Within LDA, Fe₂S₃ [P3̄1c, No. 163] (remark: doubtful: it includes the strain energy of another functional's geometry) is found to have an energy relative to the C2/m phase of -169.1 meV atom⁻¹.
rutile VO₂ [P4₂/mnm, No. 136] was studied in HLE17, where its net spin moment equals 0.33 μB/atom.
Within RPA@r²SCAN, YTaN₂O [P4mm, No. 99] is found to have a formation energy from the elements of -1.94 eV per atom.
MnNiTe [R3m, No. 160] was studied in PBEsol, where its net spin moment equals 0.00 μB/atom.
Ga₃Se₂S [P3m1, No. 156] (under biaxial strain of -0.75% in the (0001) plane) was studied in HSE06+D3 (remark: doubtful), where its electron effective mass m* equals 0.23 mₑ.
Cu₂GeSTe₂ [Imm2, No. 44] was studied in r²SCAN, where its calculated band gap equals 0.00 eV.
Within MACE-MPA-0 (machine-learned potential), In₂Al₄PSb₅ [Cm, No. 8] is found to have a formation energy from the elements of -0.17 eV per atom.
Within PBEsol, CaC₄O₄ [I4₁/amd, No. 141] is found to have a volume per atom of 13.5 Å^3/atom.